| Crystal | Symmetry | Functional | Result |
|---|---|---|---|
| CeK2Se4Y | P2/m, #10 | r²SCAN+rVV10 | electron m* (∥ b) 1.9 mₑ; electron effective mass at 7° from [101] 2.0 mₑ; electron effective mass at 3° from [10−1] 2.4 mₑ |
| CeFeSi-type GdGeTi | - | r2SCAN | mean atoms-in-molecules (AIM) basin volume for Gd 20.7 Å^3; mean atoms-in-molecules (AIM) basin volume for Ti 14.0 Å^3; mean atoms-in-molecules (AIM) basin volume for Ge 29.7 Å^3 |